Q: What does r2SCAN+rVV10//rev-vdW-DF2 give for atomic H adsorbed on Ni/Si-terminated NiSi(111) precovered with 1.3 (Cp) per nm² (supercell area of 1.54 nm²) (remark: the same calculation in rev-vdW-DF2 missed its lab check on clean surfaces)?
A: The ΔE_form, H2(g) reference is -0.75 eV.

Q: What does transition-state theory on r2SCAN-D4//PBE0-D3(BJ) give for the gas-phase reaction PdCp(allyl) + NH3 → Pd(allyl)(NH2) + CpH (remark: not checked against measurements; the saddle lies below the separated products; the barrier from the reactants' complex may be much higher)?
A: The log10(k_obs/s⁻¹) under pseudo-first-order conditions, 100 Pa co-reactant, 200 °C is -5.3, the log10(k_obs/s⁻¹) under pseudo-first-order conditions, 100 Pa co-reactant, 300 °C is -3.8 and the log10(k_obs/s⁻¹) under pseudo-first-order conditions, 100 Pa co-reactant, 400 °C is -2.9.

Q: What does transition-state theory on rev-vdW-DF2//r2SCAN+rVV10 give for the reaction HfCp(NMe2)3 → C11H22HfN3* + H* (by C-H scission; HfCp(NMe2)3 = (cyclopentadienyl)tris(dimethylamido)hafnium) at a full inhibitor layer of thiophene (bound by thiophene → C4H4S*; 2.7 per nm²) on bare W(110) slab (surface cell area 1.48 nm², p = 10 Pa) (remark: not checked against measurements; with estimated vibrations)?
A: The Arrhenius E_a of the reaction from the adsorbed state at 250 °C is 0.94 eV, the lg(k/s⁻¹) for the reaction starting from the adsorbed state, 250 °C is -0.9 and the decadic logarithm of the reaction probability per incident molecule at 250 °C is -12.7.

Task: estimate the r2SCAN+rVV10//rev-vdW-DF2 result for the reaction CpH* → (Cp)* + H* on Si-terminated tetragonal MoSi2(112) (remark: not checked against measurements; the surface itself rearranges).
Answer: energy change of the surface reaction, each species adsorbed on its own 0.23 eV

Task: estimate the PBEsol on r2SCAN geometries result for the recoil ejection of H from the surface of β-Si3N4(0001) covered with NH2 (6.0 nm⁻²) and NH (6.0 nm⁻²) (outermost H atom with 1 H-N bond to the surface, recoil along the outward surface normal, 1.50 nm² cell, 0 K) (remark: not checked against measurements).
Answer: unrelaxed removal energy of neutral H (all atoms fixed) 5.15 eV

Q: What does transition-state theory on optB88-vdW//r2SCAN+rVV10 give for the reaction O-H* + HfCl4 → O-HfCl3* + HCl at a full inhibitor layer of (3-aminopropyl)triethoxysilane (bound by APTES + H* → SiC7H18NO2* + C2H6O; 1.4 per nm²) on amorphous SiO2 with 4.1×10¹⁴ OH/cm² (surface cell area 1.45 nm², p = 10 Pa) (remark: not checked against measurements; from a constrained structure, not a true saddle; one patch of a glass that a learned potential made; the products lie above the transition state; the slab has a lower form; with estimated vibrations)?
A: The log10 of the net turnover frequency in s⁻¹ at 150 °C, neglecting competing reactions is 4.2, the log10 of the net turnover frequency in s⁻¹ at 250 °C, neglecting competing reactions is 4.1 and the log10 of the net turnover frequency in s⁻¹ at 350 °C, neglecting competing reactions is 4.0.

Task: estimate the rev-vdW-DF2 result for Ni(cyclo[C(CHCH3)CHCHCHCH]) adsorbed on Al/Ni-terminated NiAl(110) precovered with 2.1 I per nm² (0.94 nm² cell) (remark: this method missed its lab check on clean surfaces).
Answer: formation energy w.r.t. Ni(s) + CH4(g) + H2(g) 6.77 eV and coverage-induced change in adsorption energy from the clean surface (positive if weaker) -0.09 eV

Task: estimate the PBEsol result for Y/Ta co-substituted ZrO2 (monoclinic, P21/c) with cation fractions of 6.25% and 6.25%, respectively (cell and ions relaxed to zero stress, single Zr28Y2Ta2O64 SQS cell) (remark: not checked against measurements).
Answer: total energy relative to the ferroelectric orthorhombic phase (Pca21) -46.9 meV per formula unit

Q: What does r2SCAN ΔSCF give for interstitial Cu (Cu_{i}) in monoclinic HfO2 (charge -1, atom: Cu with 4 O at 1.95 to 2.38 Å and 5 Hf at 2.54 to 2.81 Å, part of the defect) (remark: such values missed their lab check, which had only other elements)?
A: The Cu 2p XPS chemical shift vs. Cu on the Hf site (q = -3) is 2.43 eV, the initial-state contribution to the Cu 2p core-level shift relative to substitutional Cu on the Hf site in charge state -3 is 3.15 eV and the final-state component of the Cu 2p CLS (vs. Cu_Hf with q = -3) is -0.72 eV.

Q: What does RPBE//r2SCAN+rVV10 give for the removal of one surface atom as SiF4(g) on F/Si(100), coverage 10.2 F nm⁻², adsorbed on the clean p(2×2) buckled-dimer reconstruction (1.18 nm² supercell) (remark: not checked against measurements; a rebuilt layer, which a real surface needn't reach; an upper bound)?
A: The lowest-energy removal cost among the sites examined, any ligands taken off the surface is 1.65 eV.

Task: estimate the PBEsol result for vacancy-compensated Er-doped Hf0.5Zr0.5O2 in the antipolar Pbca structure, 18.8% Er on cation sites, 4.69% V_O on O sites (cell and ions relaxed to zero stress, single Hf13Zr13Er6O61 SQS cell) (remark: not checked against measurements; the polar phase is strongly distorted; a more distorted form of the stress-free polar phase is lower; the antipolar phase is strongly distorted; a more distorted form of the stress-free antipolar phase is lower).
Answer: total energy relative to the ferroelectric orthorhombic phase (Pca21) -18.0 meV per formula unit

Task: estimate the r2SCAN+rVV10//rev-vdW-DF2 result for cyclo[CH2CH2CH2CHCH] adsorbed on Ru(0001) (remark: the same calculation in rev-vdW-DF2 missed its lab check).
Answer: surface binding energy of the adsorbate, E_b (negative if bound) -1.85 eV and E_form using CH4 gas and H2 gas as references 3.58 eV

Task: estimate the ωB97M-V//r2SCAN+rVV10 result for the reaction SiHCl3(g) → SiCl3* + H* (dissociative adsorption) at two neighbouring atoms of a step's edge (bare Si and bare Si) on otherwise H-covered 4H-SiC(000-1) with bilayer steps (2.62 nm² cell) (remark: r2SCAN+rVV10 missed its lab check on barriers; a barrierless path may exist; a spin crossing wasn't calculated; a structure isn't fully relaxed; its electronic state is in doubt).
Answer: barrier height referenced to the adsorbed state 0.14 eV, TS energy vs. separated reactants -0.32 eV, ΔE‡_rev 3.22 eV and overall barrier height, largest energy difference between any state and a later, higher one 0.14 eV

Q: What does r2SCAN give for a Zn atom (neighbours O at 1.91, 1.97, 2.04 and 2.41 Å; H at 1.81 Å; nearest metal Zn at 2.83 Å; 1.81 Å from the defect) at an O vacancy holding two H (charge +1; as two H on metals; the missing O was bonded to 1 In and 3 Zn; nearest metals In at 1.9 Å, Zn at 2.1 Å, Zn at 2.2 Å, Zn at 2.4 Å and In at 3.3 Å) in amorphous indium-zinc oxide (1:3 In:Zn) (remark: a learned potential made the glass; the structure isn't a minimum in HSE06; this form is never the stable one in HSE06)?
A: The spin-up minus spin-down s-electron count in the atomic PAW sphere is -0.012 electrons, the atomic p spin population (PAW sphere) is 0.000 electrons and the d-orbital spin population in the atom's PAW sphere is 0.062 electrons.

Q: What does LDA give for a 4 ML WS2 film with an AbA-CaC-AbA-BcB stacking pattern (stacking written from the bottom layer up, anion sites capitalized) (remark: not checked against measurements)?
A: The interplanar spacing across the van der Waals gap between layers 1 and 2 from the bottom is 2.938 Å, the interplanar spacing across the van der Waals gap between layers 2 and 3 from the bottom is 2.941 Å and the interplanar spacing across the van der Waals gap between layers 3 and 4 from the bottom is 2.936 Å.

Task: estimate the r2SCAN+rVV10 result for the initially bare (100) surface of TiN after N→O exchange of 5.6 per nm² (0.71 nm² supercell).
Answer: mean QTAIM (Bader) atomic charge in the starting surface, surface Ti subsequently bonded to 2 added O 1.84 e, mean QTAIM (Bader) atomic charge of surface Ti in the modified surface, 2 added O attached 1.75 e, mean Ti–N back-bond length before modification, for back bonds that stay intact, surface Ti bonded to 2 of the added O 2.075 Å and mean Ti–N back-bond length after modification, intact back bonds of surface Ti bonded to 2 added O 2.031 Å

Task: estimate the PBEsol + Landauer transport result for the Σ7 (321)[-111] symmetric tilt grain boundary in CsCl-type RhAl (remark: the same calculation in r2SCAN missed its lab check on pure metals' clean boundaries).
Answer: areal resistance 3.09 fΩ m², mean electron reflectance 57.2 % and Landauer conductance per unit cross-sectional area 0.1854 ×10¹⁵ S/m²

Task: estimate the r2SCAN result for an In atom (neighbours O at 2.16, 2.18, 2.19 and 2.33 Å; H at 1.73 Å; nearest metal In at 3.16 Å; 1.73 Å from the defect) at interstitial H (charge -1; as H on metal; nearest metals In at 1.7 Å, Ga at 3.1 Å, Ga at 3.5 Å, Zn at 3.7 Å and Ga at 3.7 Å) in low-density a-InGaZnO4 model with ρ = 5.24 g·cm⁻³ (remark: such values missed their lab check, which had only other elements; a learned potential made the glass; usually not the lowest form at this charge; the sign means little, as η is near 1).
Answer: C_Q(¹¹⁵In) -454 MHz and quadrupolar asymmetry 0.98

Q: What does RPBE//rev-vdW-DF2 give for the reaction HCHO* → HCO* + H* on Si-terminated IrSi(011) (axes b < a < c) (remark: not checked against measurements)?
A: The energy change of the surface reaction, each species adsorbed on its own is 0.15 eV.

Q: What does r2SCAN+rVV10 give for a freestanding (111)-oriented film of cubic ZrO2 (P-43m, 5 cation layers thick) (at -6% biaxial strain, bare, held to its symmetry) (remark: this method missed its lab check; keeps its phase only while its symmetry is held)?
A: The cation interlayer relaxation Δd_1,2 vs. bulk (counted from the P+ surface) is -4.2 %, the cation interlayer relaxation Δd_2,3 vs. bulk (counted from the P+ surface) is -1.6 %, the cation interlayer relaxation Δd_3,4 vs. bulk (counted from the P+ surface) is -1.8 % and the cation interlayer relaxation Δd_4,5 vs. bulk (counted from the P+ surface) is -1.9 %.

Q: What does harmonic transition-state theory on rev-vdW-DF2 give for *CH3O → *HCHO + *H on RuAl(100) (Al-terminated) (remark: this method missed its lab check on barriers; a structure isn't fully relaxed)?
A: The 200 °C forward rate constant, log10(k/s⁻¹) is -0.9, the 300 °C forward rate constant, log10(k/s⁻¹) is 1.5, the 400 °C forward rate constant, log10(k/s⁻¹) is 3.3 and the base-10 logarithm of the per-site reverse rate constant in s⁻¹ at 300 °C and unit coverages is 5.7.

Q: What does RPBE at r2SCAN's lattice give for the H-H pair (H_{i}–H_{i}) in alpha-Al2O3 (R-3c, #167) (charge 0, Ci symmetry, local vibrational mode: the 2nd highest of 5, mainly a rattling of the whole H2 molecule)?
A: The harm. freq. is 1272 cm^-1.

Task: estimate the transition-state theory on rev-vdW-DF2//r2SCAN+rVV10 result for the reaction GeH2* → Ge* + H2(g) (elimination from an adsorbed fragment; the group's H leaves with one of its own H atoms) bridging the two atoms of one dimer (Ge and Ge) on otherwise clean Si(001)-2×1, with its top layer of Ge (2.36 nm² cell) (remark: not checked against measurements; the surface rearranged as it relaxed).
Answer: log10 k (k in s⁻¹) at 400 °C 6.7, log10 k (k in s⁻¹) at 600 °C 8.1, log10 k (k in s⁻¹) at 800 °C 9.1 and log10 k (k in s⁻¹) at 1000 °C 9.7

Task: estimate the transition-state theory on optB88-vdW//r2SCAN+rVV10 (no better than guessing on published processes) result for the initial uptake of bis(ethylcyclopentadienyl)ruthenium after the inhibitor bis(dimethylamino)dimethylsilane (100 Pa; a layer with a one-molecule gap in each cell wherever it stays, which leaves SiOCH with none) on clean W(110) vs. methylated amorphous SiO2 as a proxy for SiOCH, with Si-CH3 and OH densities of 2.8 and 1.4 nm⁻² (10 Pa precursor partial pressure) (remark: r2SCAN+rVV10 missed its lab check on sticking probabilities; first steps on ideal surfaces, not a film's selectivity; one patch of a glass that a learned potential made; the limits are for a further step that takes 1 s or no time; the slab may have a lower form; this approach missed its lab check on selectivity; uptake on SiOCH may be too high; uptake on W(110) may be too high).
Answer: lower estimate of log10 of the relative uptake rate, W(110) vs. SiOCH, at T = 150 °C 14.4 and upper limit of log10(R_W(110)/R_SiOCH) for uptake at 150 °C 18.1